Computed values

## rock-salt ScBi (Fm-3m)
DFT (r2SCAN) results
net magnetization: 0.00 μ_B/atom

## MnCr₂O₈ (P3̄)
HSE06+D3 results
remark: the magnetic order is undecided
net magnetization: 0.27 μ_B/atom